1. single H atom trapped in an O vacancy in amorphous InGaZnO₄, cooled at 270 K/ps, charge 0, with H bonded to Ga at 1.62 Å, In at 2.14 Å, and 2.78 Å from the nearest O: r2SCAN meta-GGA (remark: a learned potential made the glass) net charge on H by Bader partitioning -0.45 e